Calculated properties

We ran r2SCAN on Eu2H2BrCl (P4mm) and found that its per-atom electron population of the occupied Br(4p) states is 5.3, its occupied Br 4p band centre relative to the VBM is -5.31 eV, its per-atom electron population of the occupied Cl(3p) states is 5.4 and its occupied Cl 3p band centre relative to the VBM is -5.64 eV.
When CsGeB3O7 (Pna2_1) is calculated with r2SCAN, the per-atom electron population of the occupied B(2p) states is 1.1, the occupied B 2p band centre relative to the VBM is -4.84 eV, the per-atom electron population of the occupied O(2p) states is 5.0 and the occupied O 2p band centre relative to the VBM is -2.75 eV.
When Mn2Ge (P6_3/mmc) is calculated with r2SCAN, the ΔEf is -0.15 eV/atom.
When AgPdTeO6 (P-31c) is calculated with r2SCAN, the average volume of silver atoms by Bader partitioning is 15.1 Å3, the average volume of palladium atoms by Bader partitioning is 10.9 Å3, the average volume of tellurium atoms by Bader partitioning is 8.9 Å3 and the average volume of oxygen atoms by Bader partitioning is 12.5 Å3.